DFT results

Formula; Case; Theory; Remark; Energy with respect to AbA BcA stacking [meV per unit cell]; Interlayer gap Δz between the interfacial atomic planes [Å]; ΔV (top vacuum − bottom vacuum) [mV]
bilayer of PtSSe (Se-Pt-S from the bottom) on H-MoTe2 in AbA AbC stacking; registry given bottom first, anions in caps, strained to a shared lattice constant a; r²SCAN+rVV10; not checked against measurements; 85.41; 4.058; -780.8